K<sub>4</sub>NiP<sub>2</sub> [R-3m]
functional: r2SCAN
remark: not the ground state
m<sub>e</sub>*: 1.27 m_0